AgPt (P4/mmm), superlattice, 1/1 stacking; MS2; volume: 15.7 Å³ per atom
RbSnBr3 (Pm-3m); LDA (remark: doubtful: the gap is so narrow that the bands may be inverted); CBM effective mass: 0.05 m_e
La2MnCoSiGe (Pmm2), superlattice, 1/1 stacking; BLYP; net spin moment: 0.10 μB per atom
NbCoPtAl (Pmmm); MACE-MPA-0 (machine-learned potential); Θ_D (elastic): 347.8 K
SrS2 (I4/mmm); r²SCAN; hole effective mass m_h* harmonically averaged over directions: 0.889 m_e
ordered In0.5Ga0.5As0.5P0.5 (P-4m2), superlattice, 2/2 stacking; PET-OMAD-S (machine-learned potential); volume: 24.0 Å³ per atom
PtS2, nanosheet, two monolayers stacked with a 180° twist, sulfur above sulfur; r²SCAN; theoretical E_g: 1.56 eV
CoNiGeSi (Pm), superlattice, 1/1 stacking; PBEsol (remark: doubtful: it includes the strain energy of another functional's geometry); E_f: -0.46 eV atom⁻¹
ordered Sn0.5Ge0.5S0.25Se0.25Te0.5 (Pm), superlattice, 2/2 stacking; GW (G0W0@PBE); theoretical E_g: 0.62 eV
SnSe2, sheet, two layers, parallel, Se over Sn; rev-vdW-DF2; ionisation energy: 6.11 eV
CoPtNi (Imm2); LDA; spin polarization around the Fermi energy: -52.62 %; highest spin moment of any atom: 1.861 μ_B
hexagonal La2O3; PBE (remark: doubtful); hole effective mass m_h* harmonically averaged over directions: 1.581 m_e
SnSb2Te4, nanosheet, bilayer, 0° twist, Te over deeper-lying Te; rev-vdW-DF2; electron affinity: 4.53 eV
AlGaP2 (P-4m2), 1 + 1 superlattice; PBEsol; volume: 20.6 Å³ per atom
In4N2SbAs (Pmm2), superlattice, 1/1 stacking; PBEsol; E_f: 0.17 eV atom⁻¹
TiSeTe (P3m1); PET-MAD-S 1.6 (machine-learned potential); volume: 25.7 Å³ per atom
ReMoSSeTe2 (P3m1), superlattice, 1/1 stacking; rev-vdW-DF2; volume: 21.7 Å³ per atom
AlGaN2 (Pmc21), 1 + 1 superlattice; PW91; theoretical E_g: 2.85 eV
WSTe, sheet, two layers, parallel, S over Te; HSE06 (remark: doubtful); electron affinity: 2.90 eV
ordered Zr0.5Ti0.5N (P4/mmm), superlattice, 1/1 stacking; LAK; volume: 11.2 Å³ per atom
Ag2Cu4SnAu (P3m1), 2 + 2 superlattice; PBEsol; near-Fermi-level density of states (DOS, window half-width ≈ 0.4 eV): 0.316 states/eV per atom
ordered In0.5Ga0.5Te, nanosheet, bilayer, 180° twist, Te on top of Ga; PBEsol+D3(BJ) (remark: doubtful); ionisation energy: 4.77 eV
SnS2, nanosheet, bilayer, parallel stacking, S over Sn; HSE06; electron affinity: 5.15 eV
Bi2S3, sheet, two layers, parallel, S over a deeper S; LDA; theoretical E_g: 0.59 eV